First-principles data

We ran r2SCAN on interstitial He in Rh [Fm-3m] (another low site, He next to 4 Rh, 1.65 Å from the nearest ideal Rh site) and found that its d_min(He-Rh) is 1.87 Å.
We ran r2SCAN+rVV10//rev-vdW-DF2 on the dissociation step *CH₂NH₂ → *CH₂ + *NH₂ on the (111) facet of NiSi terminated by both Ni and Si (remark: not checked against measurements) and found that its surface reaction energy ΔE, each adsorbate in its own cell is -0.86 eV.
When an O atom (bonded to 3 In and 1 Zn; 2.70 Å from the defect) at an O vacancy (charge +2; the missing O was bonded to 3 In and 1 Zn; nearest metals In at 2.2 Å, In at 2.4 Å, Zn at 2.5 Å, In at 2.5 Å and Zn at 3.1 Å) in amorphous form of InGaZnO₄ is calculated with r2SCAN (remark: not checked against measurements; a learned potential made the glass; without the cell's charged background, about 0.2 eV higher per unit of positive charge; with the core hole its sign may differ), the O 1s binding energy shift in the initial-state approximation, relative to the O mean in the pristine film is 0.50 eV and the ΔEB(O 1s, initial state) with respect to the same site in the defect-free cell is 0.63 eV.
When gaseous CoI(CO)3⁻ (doublet, anion of: tricarbonyliodocobalt) is calculated with ωB97X-D3(BJ), the widest C–Co–I angle is 112 degrees.
We ran HSE06 ΔSCF on r2SCAN geometries on an O atom (neighbours In at 2.11 Å (which has 5 O), In at 2.12 Å (6 O), In at 2.21 Å (5 O), In at 2.32 Å (6 O)) in amorphous phase of In-Ga-Zn-O with 2:1:1 cation stoichiometry (quenched sample no. 4, free of defects) (remark: not checked against measurements; a learned potential made the glass) and found that its O 1s core-level binding energy shift relative to the O average in the defect-free film is 0.14 eV.
We ran ωB97X-D3(BJ) on gaseous PdOBr⁺ (triplet, cation of: bromooxopalladium) (remark: a ground state's spin is unsure) and found that its net atomic charge of palladium in the Hirshfeld scheme is 0.78 e, its net atomic charge of oxygen in the Hirshfeld scheme is -0.02 e, its net atomic charge of bromine in the Hirshfeld scheme is 0.24 e, its Hirshfeld spin on Pd is 1.31, its Hirshfeld spin on O is 1.58 and its Hirshfeld spin on Br is -0.89.
We ran r2SCAN on shear displacement by [100] across the (011) plane in MoSi₂ [I4/mmm, No. 139] (cut between adjacent atomic planes with a spacing of 0.98 Å) (remark: not checked against measurements) and found that its γ_usf with in-plane atomic positions held fixed and relaxation along the plane normal is 2024 mJ/m², its u_max/u_slip on the γ-line, with relaxation only perpendicular to the slip plane is 0.5 and its theoretical shear strength from the maximum slope of the γ-surface slip path, with relaxation only perpendicular to the slip plane is 21.91 GPa.
We ran ωB97M-V/SMD//B3LYP-D4 with no outer waters on [NbO(C₅H₇O₂)(OH)₂(H₂O)](aq) (distorted octahedral, singlet, ligand bound by 2 carbonyl O; ligand, in any protonation state: acetylacetonate) and found that its Nb IAO atomic charge is 1.81 e, its intrinsic atomic orbital charge on the acetylacetonate ligand is -0.37 e, its average OH ligand charge (IAO) is -0.43 e, its sum of IAO atomic charges over the coordinated water molecule is 0.11 e, its oxo ligand charge (IAO) is -0.69 e and its maximum hydrogen IAO charge is 0.429 e.